Simulation summary

With optB88-vdW//r²SCAN+rVV10, we obtain for the reaction O-H* + Mo(PhEt)2 → O-Mo(PhEt)(PhEt·H)* (Mo(PhEt)2 = bis(ethylbenzene)molybdenum) at a full inhibitor layer of butylphosphonic acid (bound by BuPO3H2 + OH* → PC4H10O3* + H2O; 3.4 per nm²), less one molecule per cell, on amorphous SiO<sub>2</sub> surface with an OH density of 4.1 nm⁻² (1.45 nm² periodic slab model) (remark: not checked against measurements; a spectator ligand has slipped on or left its metal; an unconfirmed saddle; one patch of a glass that a learned potential made; the slab has a lower form) a transition-state energy (relative to the separated reactants) of 1.55 eV, an activation barrier (from the adsorbed state) of 2.75 eV and a shift of the transition-state energy by the inhibitor (inhibited less uninhibited surface, each at its best site) of 2.05 eV.